DFT results

Calculations on a C atom (bonded to 3 H and N; C-N 1.46 Å) of intact adsorbed Zr(NMe2)4 on bare monoclinic ZrO2(-111) (coverage 0.75 per nm²) with PBEsol ΔSCF on r2SCAN+rVV10 geometries (remark: its lab check passed, but had no case like this; at best metastable, as a reacted form is lower) yield a C 1s BE (vs. E_vac of the adsorbate-free surface, one-point calibration to experiment) of 290.62 eV.
Calculations on a C atom (in C3H9Si; bonded to 3 H and Si; one of 2 alike) of reacted SiMe3(OMe) (split into C3H9Si (on Si and Ti) and CH3O (on Ti)) on bare, unpassivated (001) surface of the C54 polymorph of TiSi2 (adsorbate coverage of 0.64 per nm²) with PBEsol ΔSCF on r2SCAN+rVV10 geometries (remark: its lab check passed, but had no case like this; the thin slab distorts; the surface is metastable, as it has a lower form; other products may be lower) yield a C 1s binding energy (referenced to the Fermi level, calibrated to one measured line) of 284.24 eV.
Calculations on a C atom (in a molecule with no bond to the surface; bonded to 3 H and Ga; C-Ga 1.88 Å) of intact adsorbed GaMe3 on bare (10-10) face of beta-Si3N4 (adsorbate coverage of 0.76 per nm²) with PBEsol ΔSCF on r2SCAN+rVV10 geometries (remark: its lab check passed, but had no case like this; partly dissociated, with a bond stretched by over 18%; at best metastable, as a reacted form is lower; less sure, as electrons probably drifted into a level that the hole pulls down) yield a C 1s BE (vs. E_vac of the adsorbate-free surface, one-point calibration to experiment) of 290.47 eV.
With r2SCAN ΔSCF on r2SCAN+rVV10 geometries, we obtain for a C atom (bonded to 3 H and N; C-N 1.43 Å) of intact adsorbed Ta(NMe2)5 on clean m-HfO2(-111) (adsorbate coverage of 0.76 per nm²) (remark: its lab check passed, but had no case like this; partly dissociated, with a bond stretched by over 18%) a C 1s BE (vs. E_vac of the adsorbate-free surface, one-point calibration to experiment) of 290.89 eV.
Calculations on a C atom (in C11H10Co2O5; bonded to O and Co, and to Pt of the surface; one of 3 alike) of the adsorbed product of the step CCTBA → CO* + C11H10Co2O5* (CCTBA dissociates at its Co-C bond) on clean Pt(111) (adsorbate coverage of 0.94 per nm²) with PBEsol ΔSCF on r2SCAN+rVV10 geometries (remark: its lab check passed, but had no case like this; the program warned about the relaxation's electronic state; the product may have lower forms) yield a C 1s binding energy (referenced to the Fermi level, calibrated to one measured line) of 285.87 eV.
Calculations on a C atom (bonded to 2 H and C, and to 2 Co of the surface) of intact adsorbed AlEt3 on bare Co(0001) (coverage 1.19 per nm²) with PBEsol ΔSCF on r2SCAN+rVV10 geometries (remark: its lab check passed, but had no case like this; partly dissociated, with a bond stretched by over 18%; at best metastable, as a reacted form is lower) yield a C 1s binding energy (referenced to the Fermi level, calibrated to one measured line) of 284.28 eV.
Calculations on a C atom (in C5HF6O2; bonded to 3 F and C; C-F 1.33 to 1.38 Å, C-C 1.53 Å) of reacted hexafluoroacetylacetone (enol) (split into C5HF6O2 (on Y) and H (on O)) on fluorinated bixbyite Y2O3(111) surface (3.1 bridging F/nm²) (adsorbate coverage of 0.52 per nm²) with HSE06 ΔSCF on r2SCAN+rVV10 geometries (remark: its lab check passed, but had no case like this; other products may be lower; less sure, as electrons probably drifted into a level that the hole pulls down) yield a C 1s BE (vs. E_vac of the adsorbate-free surface, one-point calibration to experiment) of 298.04 eV.
Calculations on a C atom (bonded to H, O and 2 C) of intact adsorbed AlMe2(OiPr) on Si(100)-2×1 surface saturated with H–Si–Si–NH2 dimers, all oriented the same way within a row (adsorbate coverage of 0.85 per nm²) with r2SCAN ΔSCF on r2SCAN+rVV10 geometries (remark: its lab check passed, but had no case like this) yield a C 1s BE (vs. E_vac of the adsorbate-free surface, one-point calibration to experiment) of 290.07 eV.
With HSE06 ΔSCF on r2SCAN+rVV10 geometries, we obtain for a C atom (bonded to 3 H and O) of intact adsorbed MeOH on bare wurtzite ZnO(10-10) surface (adsorbate coverage of 0.75 per nm²) a C 1s BE (vs. E_vac of the adsorbate-free surface, one-point calibration to experiment) of 291.89 eV.
Calculations on a C atom (in C5H5Mg; bonded to H, 2 C and Mg; one of 3 alike) of the adsorbed product of the step N-H* + MgCp2 → N-Mg(C5H5)* + CpH on AlN(10-10) with one NH2 on each surface Al atom and one H on each surface N atom (adsorbate coverage of 1.08 per nm²) with PBEsol ΔSCF on r2SCAN+rVV10 geometries (remark: its lab check passed, but had no case like this; the product may have lower forms) yield a C 1s BE (vs. E_vac of the adsorbate-free surface, one-point calibration to experiment) of 288.55 eV.
With HSE06 ΔSCF on r2SCAN+rVV10 geometries, we obtain for a C atom (in C2H5O; bonded to 2 H, O and C) of reacted EtOH (split into C2H5O (on Si) and H (on C)) on clean hexagonal 4H-SiC(11-20) (adsorbate coverage of 0.93 per nm²) (remark: other products may be lower) a C 1s BE (vs. E_vac of the adsorbate-free surface, one-point calibration to experiment) of 291.13 eV and a XPS chemical shift of C 1s from the substrate component of 3.23 eV.
Calculations on a C atom (in a molecule with no bond to the surface; bonded to 3 C and Ru; one of 2 alike) of intact adsorbed Ru(EtCp)2 on hydroxylated α-Al2O3(0001) (15.3 bridging OH/nm²) (adsorbate coverage of 0.73 per nm²) with r2SCAN ΔSCF on r2SCAN+rVV10 geometries (remark: its lab check passed, but had no case like this) yield a C 1s BE (vs. E_vac of the adsorbate-free surface, one-point calibration to experiment) of 289.11 eV.
With HSE06 ΔSCF on r2SCAN+rVV10 geometries, we obtain for a surface C atom (bonded to 3 C, and to O of the adsorbate; 0.1 Å above the adsorbate-free surface's top heavy atom) beside reacted MeOH (split into CH3O (on C) and H (on C)) on clean diamond(100)-(2×1) surface with symmetric dimers (adsorbate coverage of 0.99 per nm²) (remark: other products may be lower) a C 1s BE (vs. E_vac of the adsorbate-free surface, one-point calibration to experiment) of 292.08 eV and a XPS chemical shift of C 1s from the substrate component of 1.08 eV.
With HSE06 ΔSCF on r2SCAN+rVV10 geometries, we obtain for a C atom (in C8H24N4O3Ta; bonded to 2 H, N and O) of the adsorbed product of the step O-Ta(NMe2)4* + O3 → O-Ta(NMe2)3(NMeCH2-OOOH)* (earlier: Ta(NMe2)5 binds at O-H and loses NMe2 as HNMe2) on α-cristobalite SiO2(101) with 4.9 single silanols per nm² (coverage 0.61 per nm²) (remark: its lab check passed, but had no case like this; the product may have lower forms) a C 1s BE (vs. E_vac of the adsorbate-free surface, one-point calibration to experiment) of 292.40 eV.
With PBEsol ΔSCF on r2SCAN+rVV10 geometries, we obtain for a C atom (in CO; bonded to O, and to Si and Ge of the surface) of reacted CO (inserted into a surface Ge-Si bond) on Si0.5Ge0.5(100) passivated with OH on the Si end and H on the Ge end of every dimer, switching sides from one dimer to the next in the row (adsorbate coverage of 0.82 per nm²) (remark: one random arrangement of the alloy; other products may be lower; less sure, as electrons probably drifted into a level that the hole pulls down) a C 1s BE (vs. E_vac of the adsorbate-free surface, one-point calibration to experiment) of 289.86 eV.
Calculations on a C atom (in C6H14N; bonded to 3 H and C; one of 4 alike) of the adsorbed product of the step SiH3(NiPr2) → SiH3* + NiPr2* on bare Al(111) (coverage 0.91 per nm²) with PBEsol ΔSCF on r2SCAN+rVV10 geometries (remark: its lab check passed, but had no case like this; the product may have lower forms) yield a C 1s binding energy (referenced to the Fermi level, calibrated to one measured line) of 284.65 eV.